Be3CdO4 [I-42m]
functional: r2SCAN
energy of formation: -2.3 eV/atom

Mg6Zn2BN [P4/mmm]
functional: MACE-MPA-0 (machine-learned potential)
energy of formation: 0.0 eV/atom

ordered Hg0.5Zn0.5S [P-3m1, No. 164]
functional: PET-OMAD-S+D3(BJ) (machine-learned potential)
energy of formation: -0.4 eV/atom

ordered PtS0.5Se1.5 [P-1, No. 2]
functional: PBE+D3(BJ)
energy of formation: -0.4 eV/atom

Al4MoTi [F222, No. 22]
functional: SevenNet-l3i5 (machine-learned potential)
energy of formation: -0.4 eV/atom

AlFeSm3S7 [P6_3, No. 173]
functional: PBE
energy of formation: -1.9 eV/atom

NbTaLi2O6 [R-3, No. 148]
functional: PBE
remark: doubtful: it includes the strain energy of another functional's geometry
energy of formation: -2.6 eV/atom

rock-salt AlP [Fm-3m]
functional: r2SCAN
energy of formation: -0.4 eV/atom
experimental value: AlP (F-43m): formation enthalpy = -39.8 kcal/mol (298 K)

TiZrC [R3m, No. 160]
functional: vdW-DF
remark: doubtful: it includes the strain energy of another functional's geometry
energy of formation: -0.7 eV/atom

MgZn5O6 [P3m1]
functional: PBEsol
energy of formation: -1.8 eV/atom

ReWS2Se2 [P-6m2, No. 187]
functional: MACE-MPA-0 (machine-learned potential)
remark: doubtful: it includes the strain energy of another functional's geometry
energy of formation: -0.4 eV/atom

CdTiO3 [R3c]
functional: r2SCAN
energy of formation: -2.5 eV/atom
experimental value: CdTiO3 (phase not stated): formation enthalpy = -1231 kJ/mol, or -2.5513 eV/atom (298 K)

BaSrZr2O6 [Amm2]
functional: LDA
energy of formation: -3.7 eV/atom

Zr2Hf2C3P [R-3m, No. 166]
functional: PBEsol
energy of formation: -1.1 eV/atom

Al5B2N7 [R3m]
functional: PET-OMAD-S (machine-learned potential)
energy of formation: -1.2 eV/atom

Sn2CuAg5 [Pm, No. 6]
functional: r2SCAN
energy of formation: 0.1 eV/atom